Within r2SCAN+rVV10 with HSE06 band edges, a tetragonal barium peroxide (001)/cubic silicon(110) stack, fit 3 is found to have a valence offset (film less substrate) of -0.503 eV and a conduction offset (film less substrate) of 2.24 eV.
Within r2SCAN+rVV10 with HSE06 band edges, a rhombohedral BiAlO3(11-20)/cubic SiGe(110) stack is found to have a valence offset (film less substrate) of -3.35 eV and a conduction offset (film less substrate) of -0.677 eV.
a tetragonal barium ditelluride (101)/tetragonal bismuth oxyfluoride (001) stack was studied in r2SCAN+rVV10 with HSE06 band edges, where its valence offset (film less substrate) equals 3.17 eV and its conduction offset (film less substrate) equals 0.0500 eV.
Within r2SCAN+rVV10 with HSE06 band edges, P63/mmc InGaO3(11-20) on P-43m Cu3TaTe4(100) is found to have a valence offset (film less substrate) of -1.94 eV and a conduction offset (film less substrate) of -0.281 eV.
Within r2SCAN+rVV10 with HSE06 band edges, P63/mmc MoS2(0001) on P42/mnm SnO2(100), fit 2 is found to have a valence offset (film less substrate) of 2.98 eV and a conduction offset (film less substrate) of 1.57 eV.
a β-In2S3(001)/cubic strontium titanate (100) stack was studied in r2SCAN+rVV10 with HSE06 band edges, where its valence offset (film less substrate) equals 0.851 eV and its conduction offset (film less substrate) equals -0.553 eV.
Within r2SCAN+rVV10 with HSE06 band edges, a monoclinic HZO(001) [ferroelectric hafnia (100)]/rhombohedral barium hexafluorotitanate (10-10) stack is found to have a valence offset (film less substrate) of 2.66 eV and a conduction offset (film less substrate) of 1.75 eV.
Within r2SCAN+rVV10 with HSE06 band edges, a cubic gadolinium oxide (110)/tetragonal CdZnTe2(112) [zincblende (110)] stack (remark: 4f levels left out) is found to have a valence offset (film less substrate) of -2.12 eV and a conduction offset (film less substrate) of 1.75 eV.
P63mc CdS(10-10) on R-3m LaSb5O12(10-11) was studied in r2SCAN+rVV10 with HSE06 band edges, where its valence offset (film less substrate) equals 1.29 eV and its conduction offset (film less substrate) equals -1.22 eV.
Within r2SCAN+rVV10 with HSE06 band edges, a tetragonal lanthanum oxytelluride (101)/tetragonal yttrium phosphate (100) stack is found to have a valence offset (film less substrate) of 4.39 eV and a conduction offset (film less substrate) of -0.867 eV.
P21/m ZrSe3(001) on R-3c GaF3(01-12) was studied in r2SCAN+rVV10 with HSE06 band edges, where its valence offset (film less substrate) equals 7.22 eV and its conduction offset (film less substrate) equals 0.402 eV.
Within r2SCAN+rVV10 with HSE06 band edges, Fdd2 Sr3P4(100) on Pm-3m BaSnO3(100) is found to have a valence offset (film less substrate) of 2.57 eV and a conduction offset (film less substrate) of 1.49 eV.
a tetragonal manganese(II) fluoride (100)/wolframite indium niobate (010) stack was studied in r2SCAN+rVV10 with HSE06 band edges, where its valence offset (film less substrate) equals 1.65 eV and its conduction offset (film less substrate) equals 1.60 eV.
a cubic beryllium sulfide (100)/tetragonal tin dioxide (100) stack, fit 2 was studied in r2SCAN+rVV10 with HSE06 band edges, where its valence offset (film less substrate) equals 2.42 eV and its conduction offset (film less substrate) equals 3.64 eV.
Within r2SCAN+rVV10 with HSE06 band edges, a trigonal praseodymium oxysulfide (0001)/rock-salt magnesium oxide (100) stack (remark: 4f levels left out) is found to have a valence offset (film less substrate) of 0.882 eV and a conduction offset (film less substrate) of -1.93 eV.
a loellingite iron diarsenide (010)/tetragonal zirconia(100) stack was studied in r2SCAN+rVV10 with HSE06 band edges, where its valence offset (film less substrate) equals 3.26 eV and its conduction offset (film less substrate) equals -1.11 eV.
a cubic K2Pt(110)/cubic yttrium oxide (110) stack was studied in r2SCAN+rVV10 with HSE06 band edges, where its valence offset (film less substrate) equals 2.11 eV and its conduction offset (film less substrate) equals -1.74 eV.
Within r2SCAN+rVV10 with HSE06 band edges, a cubic carbon(110)/cubic ScPdSb(110) stack is found to have a valence offset (film less substrate) of -1.22 eV and a conduction offset (film less substrate) of 3.69 eV.
a tetragonal lutetium phosphate (110)/palmierite-type barium orthovanadate (0001) stack was studied in r2SCAN+rVV10 with HSE06 band edges, where its valence offset (film less substrate) equals -0.368 eV and its conduction offset (film less substrate) equals 2.58 eV.
Within r2SCAN+rVV10 with HSE06 band edges, Pnma YF3(010) on P42/mnm GeO2(110) is found to have a valence offset (film less substrate) of -2.63 eV and a conduction offset (film less substrate) of 3.94 eV.
Within r2SCAN+rVV10 with HSE06 band edges, a β-K2SO4(001)/tetragonal K2HgO2(101) stack is found to have a valence offset (film less substrate) of -2.12 eV and a conduction offset (film less substrate) of 2.17 eV.
Fddd RuGa2(001) on F-43m InP(111)B was studied in r2SCAN+rVV10 with HSE06 band edges, where its valence offset (film less substrate) equals 1.22 eV and its conduction offset (film less substrate) equals 0.429 eV.
Within r2SCAN+rVV10 with HSE06 band edges, P63/mmc WS2(0001) on R-3c Cr2O3(0001) is found to have a valence offset (film less substrate) of 0.776 eV and a conduction offset (film less substrate) of -2.26 eV.
Within r2SCAN+rVV10 with HSE06 band edges, a tetragonal lanthanum oxytelluride (101)/cubic gallium arsenide (110) stack is found to have a valence offset (film less substrate) of 1.18 eV and a conduction offset (film less substrate) of 2.49 eV.